crystal & symmetry & system & method & remark & result \\
\hline
Na2CaSnCl6 & R3 & - & r2SCAN meta-GGA & - & conduction-band effective mass 1.53 m0 \\
LaY2Cu3O6 & C2/m & - & DD-r2SCANH & - & calculated bandgap 4.5 eV \\
rhombohedral NiPtLaSi & R3m & using the LaPtNiAl cell parameters & DFT (PBEsol) & - & DOS near E$_{F}$ (about ±0.2 eV) 0.505 states/eV per atom; Fermi velocity averaged over the Fermi surface 5.507 10⁵ m/s; Drude plasma energy ħω_p averaged over directions 4.974 eV; Drude ħω_p (ab-plane component) 5.591 eV; ħω_p,c 3.420 eV; ρ$_{0λ}$ averaged over transport directions 12.29 10⁻¹⁶ Ω m² \\
Pb2CdTeO6 & Fm-3m & - & DFT-LDA & doubtful: it includes the strain energy of another functional's geometry & formation enthalpy -1.3 eV atom⁻¹ \\
rhombohedral Hg$_{2}$Cd$_{2}$SeTe$_{3}$ & R3m & - & DFT-LDA & - & softest optical mode frequency at q = 0 (negative if unstable) 18.11 cm-1 \\
TlCdRhCl6 & P312 & +0.5% biaxial strain in the (10-10) plane & HSE06 hybrid DFT & without LO-TO splitting & highest-frequency Γ mode without LO–TO splitting 317 cm-1 \\
monoclinic AuGe$_{2}$ & C2/c & - & HSE03 & - & calculated bandgap 0.0 eV \\
hexagonal VTi$_{2}$B$_{6}$ & P6/mmm & - & r2SCAN meta-GGA & - & calculated bandgap 0.0 eV \\